DFT results

RuPdAs (ruthenium palladium arsenide) in #216 was studied in r²SCAN, where its average QTAIM charge of Ru equals 0.06 e, its average QTAIM charge of Pd equals -0.15 e and its average QTAIM charge of As equals 0.08 e.
Rb$_{2}$Al$_{2}$As$_{2}$O$_{7}$ in #164 was studied in r²SCAN, where its average QTAIM charge of Rb equals 0.87 e, its average QTAIM charge of Al equals 2.57 e, its average QTAIM charge of As equals 1.76 e and its average QTAIM charge of O equals -1.49 e.
Pa$_{2}$Pu$_{3}$ZrN$_{6}$ (protactinium plutonium zirconium nitride) in #12 was studied in r²SCAN, where its average QTAIM charge of Pa equals 2.19 e, its average QTAIM charge of Pu equals 1.41 e, its average QTAIM charge of Zr equals 2.06 e and its average QTAIM charge of N equals -1.78 e.
Within r²SCAN, Sc6WBi2 in P-62m is found to have an average QTAIM charge of Sc of 1.34 e, an average QTAIM charge of W of -4.05 e and an average QTAIM charge of Bi of -2.01 e.
TaCuTe2 in P2_1/m, No. 11 was studied in r²SCAN, where its average QTAIM charge of Cu equals 0.14 e, its average QTAIM charge of Ta equals 1.08 e and its average QTAIM charge of Te equals -0.61 e.
Within r2SCAN+rVV10, K$_{4}$Y$_{3}$NpSe$_{8}$ (potassium yttrium neptunium selenide) in #166 is found to have an average QTAIM charge of K of 0.80 e, an average QTAIM charge of Y of 1.98 e, an average QTAIM charge of Np of 1.80 e and an average QTAIM charge of Se of -1.36 e.
Within r²SCAN, Sr$_{2}$Pt$_{4}$CuSb$_{3}$ (strontium platinum copper antimonide) in #115 is found to have an average QTAIM charge of Sr of 1.45 e, an average QTAIM charge of Pt of -1.03 e, an average QTAIM charge of Cu of 0.16 e and an average QTAIM charge of Sb of 0.36 e.
KPaBr$_{5}$ (potassium protactinium bromide) in #15 was studied in r2SCAN+rVV10, where its average QTAIM charge of K equals 0.88 e, its average QTAIM charge of Pa equals 2.31 e and its average QTAIM charge of Br equals -0.64 e.
Within r2SCAN+U+rVV10, CsCaCrCl$_{6}$ (cesium calcium chromium chloride) in #149 is found to have an average QTAIM charge of Cs of 0.90 e, an average QTAIM charge of Ca of 1.59 e, an average QTAIM charge of Cr of 1.68 e and an average QTAIM charge of Cl of -0.70 e.
Within r²SCAN, Hf2TiRu3 in P4/mmm is found to have an average QTAIM charge of Hf of 1.56 e, an average QTAIM charge of Ti of 1.46 e and an average QTAIM charge of Ru of -1.53 e.
Within r2SCAN+rVV10, Rb$_{3}$Y$_{2}$InS$_{6}$ (rubidium yttrium indium sulfide) in #12 is found to have an average QTAIM charge of Rb of 0.80 e, an average QTAIM charge of Y of 2.05 e, an average QTAIM charge of In of 1.46 e and an average QTAIM charge of S of -1.32 e.
Within r²SCAN, lithium zinc orthogermanate (Li$_{2}$ZnGeO$_{4}$) in #7 is found to have an average QTAIM charge of Li of 0.90 e, an average QTAIM charge of Zn of 1.30 e, an average QTAIM charge of Ge of 2.42 e and an average QTAIM charge of O of -1.38 e.
intermetallic Sr$_{3}$In in #123 was studied in r²SCAN, where its average QTAIM charge of Sr equals 0.66 e and its average QTAIM charge of In equals -1.97 e.
Rb$_{2}$VSe$_{2}$S in #12 was studied in r2SCAN+rVV10, where its average QTAIM charge of Rb equals 0.82 e, its average QTAIM charge of V equals 1.42 e, its average QTAIM charge of Se equals -1.02 e and its average QTAIM charge of S equals -1.03 e.
Within r²SCAN, KGa(SeO$_{3}$)$_{2}$ in #62 is found to have an average QTAIM charge of K of 0.89 e, an average QTAIM charge of Ga of 2.05 e, an average QTAIM charge of Se of 2.04 e and an average QTAIM charge of O of -1.17 e.
Within r2SCAN+rVV10, Ba$_{2}$ZnHfS$_{5}$ (barium zinc hafnium sulfide) in #36 is found to have an average QTAIM charge of Ba of 1.48 e, an average QTAIM charge of Zn of 0.91 e, an average QTAIM charge of Hf of 2.26 e and an average QTAIM charge of S of -1.23 e.
Within r²SCAN, Ca3Co8B6 in Fmmm is found to have an average QTAIM charge of Ca of 1.33 e, an average QTAIM charge of Co of -0.16 e and an average QTAIM charge of B of -0.45 e.
La6Au5In in Immm was studied in r²SCAN, where its average QTAIM charge of La equals 1.44 e, its average QTAIM charge of Au equals -1.54 e and its average QTAIM charge of In equals -0.94 e.
Within r²SCAN, intermetallic Cu$_{3}$Au$_{6}$Zn$_{2}$ in #2 is found to have an average QTAIM charge of Cu of 0.28 e, an average QTAIM charge of Au of -0.34 e and an average QTAIM charge of Zn of 0.61 e.
Within r²SCAN, Sc3Co2Al in P4/mmm is found to have an average QTAIM charge of Sc of 1.41 e, an average QTAIM charge of Co of -1.54 e and an average QTAIM charge of Al of -1.14 e.
Within r2SCAN+U, AgCoInF$_{6}$ (silver cobalt indium fluoride) in #163 is found to have an average QTAIM charge of Ag of 0.83 e, an average QTAIM charge of Co of 1.54 e, an average QTAIM charge of In of 2.18 e and an average QTAIM charge of F of -0.76 e.
intermetallic MgAg$_{3}$Al$_{2}$ in #123 was studied in r²SCAN, where its average QTAIM charge of Mg equals 1.58 e, its average QTAIM charge of Ag equals -1.27 e and its average QTAIM charge of Al equals 1.12 e.
LiSrP in P-6m2 was studied in r²SCAN, where its average QTAIM charge of Li equals 0.84 e, its average QTAIM charge of Sr equals 1.40 e and its average QTAIM charge of P equals -2.24 e.
C$_{11}$H$_{14}$N$_{2}$O$_{7}$S in #4 was studied in r2SCAN+rVV10, where its average QTAIM charge of C equals 0.58 e, its average QTAIM charge of H equals 0.17 e, its average QTAIM charge of O equals -1.24 e, its average QTAIM charge of N equals -1.32 e and its average QTAIM charge of S equals 2.61 e.
Cm$_{4}$O$_{3}$Br$_{4}$ in #25 was studied in r2SCAN+rVV10, where its average Bader charge of Cm equals 1.75 e, its average QTAIM charge of O equals -1.33 e and its average QTAIM charge of Br equals -0.73 e.
Within r²SCAN, Y$_{2}$Ti$_{4}$Al$_{3}$C$_{3}$ (yttrium titanium aluminum carbide) in #15 is found to have an average QTAIM charge of Y of 1.67 e, an average QTAIM charge of Ti of 1.45 e, an average QTAIM charge of Al of -0.99 e and an average QTAIM charge of C of -2.06 e.
Within r²SCAN, LaIrP (lanthanum iridium phosphide) in #109 is found to have an average QTAIM charge of La of 1.64 e, an average QTAIM charge of Ir of -0.94 e and an average QTAIM charge of P of -0.70 e.
Within r2SCAN+rVV10, C14H20N2O2S in P21 is found to have an average QTAIM charge of C of 0.03 e, an average QTAIM charge of H of 0.09 e, an average QTAIM charge of O of -1.39 e, an average QTAIM charge of N of -1.31 e and an average QTAIM charge of S of 3.20 e.
La$_{2}$RhIrAs$_{2}$O$_{2}$ in #115 was studied in r²SCAN, where its average QTAIM charge of La equals 1.99 e, its average QTAIM charge of Rh equals -0.23 e, its average QTAIM charge of Ir equals -0.54 e, its average QTAIM charge of As equals -0.26 e and its average QTAIM charge of O equals -1.35 e.
Within r²SCAN, intermetallic CaMgGa in #189 is found to have an average QTAIM charge of Ca of 1.32 e, an average QTAIM charge of Mg of 1.24 e and an average QTAIM charge of Ga of -2.56 e.
Within r²SCAN, KMnCrSe$_{3}$ (potassium manganese chromium selenide) in #11 is found to have an average QTAIM charge of K of 0.82 e, an average QTAIM charge of Mn of 0.98 e, an average QTAIM charge of Cr of 1.25 e and an average QTAIM charge of Se of -1.02 e.
Na3CuTi3S8 in R-3m was studied in r²SCAN, where its average QTAIM charge of Na equals 0.86 e, its average QTAIM charge of Cu equals 0.74 e, its average QTAIM charge of Ti equals 1.85 e and its average QTAIM charge of S equals -1.11 e.